Simulation summary

## MnCoGe (I4mm)
DFT-PBEsol results
electronic DOS in a window of about ±0.2 eV centered on the Fermi energy: 0.752 states/eV per atom
mean Fermi velocity ⟨v_F⟩: 2.740 10⁵ m/s
degree of spin polarisation around E_F: -14.58 %
Voigt–Reuss–Hill shear modulus: 58.23 GPa
Young's modulus (Voigt–Reuss–Hill average): 156.1 GPa
c12: 110.7 GPa

## Co5PtCu (I4mm)
HSE12 results
remark: doubtful: the cells may be in different spin or electronic states, so their differences needn't come from the stated change
electronic DOS in a window of about ±0.2 eV centered on the Fermi energy: 0.270 states/eV per atom
degree of spin polarisation around E_F: -25.11 %
max. atomic spin moment m_s: 2.312 μB

## AgCu4NiAl2 (Pm)
SCAN results
electronic DOS in a window of about ±0.2 eV centered on the Fermi energy: 0.338 states/eV per atom

## Mg₂ZrCu (I4/mmm, #139)
DFT-PBEsol results
electronic DOS in a window of about ±0.2 eV centered on the Fermi energy: 0.484 states/eV per atom

## IrAl₈ (I4/mmm, #139), at 5 GPa
mBEEF results
electronic DOS in a window of about ±0.2 eV centered on the Fermi energy: 0.400 states/eV per atom

## V₇Mn (I4/mmm, #139)
optB88-vdW results
electronic DOS in a window of about ±0.2 eV centered on the Fermi energy: 1.416 states/eV per atom

## La3Si2 (P4/mbm), on the lattice of Pu3Si2
N12 results
electronic DOS in a window of about ±0.2 eV centered on the Fermi energy: 0.987 states/eV per atom

## Y₂FeC₂ (C2/m, #12), +3% biaxial strain in the (001) plane
DFT-r2SCAN results
electronic DOS in a window of about ±0.2 eV centered on the Fermi energy: 0.506 states/eV per atom
degree of spin polarisation around E_F: 3.28 %
max. atomic spin moment m_s: 1.312 μB